Calculated properties

Crystal	Symmetry	Case	Method	Result
Ga<sub>2</sub>InSb<sub>3</sub> (100) surface	I-4m2	8.7 Å thick	LDA	mean nearest-neighbour distance 2.652 Å; slab thickness between the outermost nuclei 7.236 Å; minimum nearest-neighbour distance 2.603 Å
wurtzite ZnO	P63mc	(10-10) surface, 14.2 Å film	GGA-PBE	mean nearest-neighbour distance 1.955 Å; slab thickness between the outermost nuclei 12.33 Å; minimum nearest-neighbour distance 1.866 Å
WSeTe	P-3m1	freestanding sheet, 1-layer	r²SCAN+D3(BJ)	mean nearest-neighbour distance 2.603 Å; vertical height h between the lowest and highest atoms 3.470 Å; lattice parameter along the a axis 3.419 Å
NbTiSi<sub>4</sub> (100) surface	Pmma	3.6 Å thick	GGA-PBEsol	mean nearest-neighbour distance 2.449 Å; slab thickness between the outermost nuclei 2.213 Å; minimum nearest-neighbour distance 2.373 Å
Be2PI	R3m	sheet, 3 layers	PBE+D3(BJ)	mean nearest-neighbour distance 2.172 Å; vertical height h between the lowest and highest atoms 16.61 Å; mean interlayer spacing ⟨d⟩ 6.625 Å
Ti<sub>2</sub>LiO<sub>4</sub> (010) surface	Imm2	6.0 Å thick	GGA-PBEsol	mean nearest-neighbour distance 1.912 Å; slab thickness between the outermost nuclei 4.529 Å; minimum nearest-neighbour distance 1.812 Å
AgCu2Al3O6	C2/m	(100) surface, 19.4 Å film	GGA-PBEsol	mean nearest-neighbour distance 1.860 Å; slab thickness between the outermost nuclei 18.87 Å; minimum nearest-neighbour distance 1.690 Å
PtIrSi<sub>2</sub> (100) surface	Pmn2<sub>1</sub>	3.5 Å thick	GGA-PBEsol	mean nearest-neighbour distance 2.365 Å; slab thickness between the outermost nuclei 2.444 Å; minimum nearest-neighbour distance 2.365 Å
CaTiO2Te	P3m1	(11-20) surface, 5.5 Å film	GGA-PBE	mean nearest-neighbour distance 2.118 Å; slab thickness between the outermost nuclei 4.637 Å; minimum nearest-neighbour distance 1.771 Å
PtNiGe	I-4m2	(100) surface, 7.7 Å film	GGA-PBE	mean nearest-neighbour distance 2.418 Å; slab thickness between the outermost nuclei 6.133 Å; minimum nearest-neighbour distance 2.337 Å
GeSiN<sub>2</sub>O (010) surface	Cc	8.5 Å thick	GGA-PBEsol	mean nearest-neighbour distance 1.685 Å; slab thickness between the outermost nuclei 7.125 Å; minimum nearest-neighbour distance 1.619 Å
In<sub>4</sub>Li<sub>5</sub>	-	slab cut parallel to the (0001) plane, parent-cubic {111} orientation, thickness of about 9 Å, with replacement of the outermost lithium by sodium	GGA-PBEsol	mean nearest-neighbour distance 2.894 Å; vertical height h between the lowest and highest atoms 8.761 Å; distance from a substituted site to the nearest host atom in the film 3.128 Å
YPtCd	I4mm	(110) surface, 10.3 Å film	GGA-PBEsol	mean nearest-neighbour distance 2.838 Å; slab thickness between the outermost nuclei 7.861 Å; minimum nearest-neighbour distance 2.777 Å
rhombohedral TiBi2AlO6	R-3	(11-20) slab, 11.1 Å thick film	GGA-PBEsol	mean nearest-neighbour distance 1.936 Å; slab thickness between the outermost nuclei 10.64 Å; minimum nearest-neighbour distance 1.751 Å
NbYO<sub>4</sub> (001) surface	P2/c	5.3 Å thick	GGA-PBE	mean nearest-neighbour distance 1.924 Å; slab thickness between the outermost nuclei 4.586 Å; minimum nearest-neighbour distance 1.827 Å
ordered Sn<sub>0.5</sub>Ge<sub>0.5</sub>S<sub>0.5</sub>Te<sub>0.5</sub> (010) surface	Cm	8.4 Å thick	GGA-PBE	mean nearest-neighbour distance 2.619 Å; slab thickness between the outermost nuclei 6.580 Å; minimum nearest-neighbour distance 2.421 Å
Sn<sub>4</sub>Cu<sub>3</sub>Co (10-10) surface	P-3m1	3.5 Å thick	GGA-PBEsol	mean nearest-neighbour distance 2.511 Å; slab thickness between the outermost nuclei 2.359 Å; minimum nearest-neighbour distance 2.477 Å
TiSi	Cmmm	(010) surface, 10.5 Å film	GGA-PBE	mean nearest-neighbour distance 2.635 Å; slab thickness between the outermost nuclei 8.613 Å; minimum nearest-neighbour distance 2.634 Å
NiPdFeMn (110) surface	Pmm2	4.3 Å thick	GGA-PBEsol	mean nearest-neighbour distance 2.408 Å; slab thickness between the outermost nuclei 2.406 Å; minimum nearest-neighbour distance 2.323 Å
B2 W<sub>0.5</sub>Mo<sub>0.5</sub> (110) surface	Pm-3m	4.4 Å thick	r²SCAN	mean nearest-neighbour distance 2.578 Å; slab thickness between the outermost nuclei 2.144 Å; minimum nearest-neighbour distance 2.578 Å
SnCuAg<sub>2</sub> (010) surface	P2<sub>1</sub>/m	9.1 Å thick	GGA-PBEsol	mean nearest-neighbour distance 2.702 Å; slab thickness between the outermost nuclei 7.097 Å; minimum nearest-neighbour distance 2.637 Å
SnNiCuAg (100) surface	Pmn2<sub>1</sub>	6.5 Å thick	GGA-PBEsol	mean nearest-neighbour distance 2.608 Å; slab thickness between the outermost nuclei 4.694 Å; minimum nearest-neighbour distance 2.546 Å
HfSi (11-20) surface	P6<sub>3</sub>/mmc	9.3 Å thick	GGA-PBE	mean nearest-neighbour distance 2.658 Å; slab thickness between the outermost nuclei 7.542 Å; minimum nearest-neighbour distance 2.617 Å
bcc In (111) surface	-	6.4 Å thick	GGA-PBEsol	mean nearest-neighbour distance 3.152 Å; slab thickness between the outermost nuclei 4.912 Å; minimum nearest-neighbour distance 3.149 Å